Compound  Symmetry  System  Theory  Remark  Substitution energy [eV]
cubic Ga<sub>4</sub>AsN<sub>3</sub>  P-43m  Ge<sub>Ga</sub>, 1 out of 16  GGA-PBEsol  -  0.46
2H-MoS2  P63/mmc  Re substituting for Mo, 1 in 8  SevenNet-l3i5 (machine-learned potential)  doubtful: it includes the strain energy of another functional's geometry  1.42
trigonal HfZr<sub>2</sub>CN<sub>2</sub>  P-3m1  B<sub>C</sub>, 1 out of 4  MACE-MPA-0 (machine-learned potential)  -  0.86
trigonal Ga<sub>3</sub>As<sub>2</sub>Sb  P3m1  Ge<sub>Sb</sub> (site 2 of 2), 1 out of 6  r²SCAN  -  0.35
6R-CaSi<sub>2</sub>  R-3m  As<sub>Si</sub> (site 1 of 2), 1 out of 16  r²SCAN  -  0.16
β-AuSe  C2/m  Sb<sub>Se</sub>, 1 out of 18  PBE+D3  doubtful: it includes the strain energy of another functional's geometry  0.33
trigonal Al<sub>3</sub>Sb<sub>2</sub>As  P3m1  Hg<sub>Al</sub> (next to 1 As and 3 Sb), 1 out of 12  PBE+D3  doubtful: it includes the strain energy of another functional's geometry  1.22
tetragonal HgZn<sub>2</sub>Sn<sub>3</sub>P<sub>6</sub> (mercury zinc tin phosphide)  P-4m2  Ga<sub>Sn</sub> (site 2 of 2), 1 out of 6  GGA-PBEsol  doubtful: it includes the strain energy of another functional's geometry  -0.04
cubic intermetallic BaHfAl<sub>4</sub>  F-43m  Zr<sub>Hf</sub>, 1 out of 4  r²SCAN  doubtful: it includes the strain energy of another functional's geometry  -0.60
elpasolite K<sub>2</sub>NaAlF<sub>6</sub>  -  Ag<sub>Na</sub>, 1 out of 4  PET-OMat-S (machine-learned potential)  -  4.15
rhombohedral InAuSb<sub>2</sub> (indium gold antimonide)  R3m  Sn<sub>In</sub>, 1 out of 7  DFT-LDA  doubtful: it includes the strain energy of another functional's geometry  -0.32
hexagonal intermetallic ScCd<sub>3</sub>  P6<sub>3</sub>/mmc  Lu<sub>Sc</sub>, 1 out of 6  PET-OMat-S (machine-learned potential)  -  0.03
monoclinic TiSn<sub>3</sub>S<sub>4</sub>Se<sub>4</sub>  Cm  P<sub>S</sub> (site 2 of 3), 1 out of 8  GGA-PBEsol  -  1.45
rhombohedral Co<sub>3</sub>NiGeSi<sub>3</sub>  R3  Cu<sub>Ge</sub>, 1 out of 4  optB86b-vdW  doubtful: it includes the strain energy of another functional's geometry  -0.21
trigonal Sn<sub>3</sub>Ge<sub>2</sub>Si  P3m1  Sb<sub>Si</sub>, 1 out of 4  GGA-PBE  -  0.09
C15 SrPd<sub>2</sub>  -  Ag<sub>Pd</sub>, 1 out of 16  MACE-MPA-0 (machine-learned potential)  -  0.34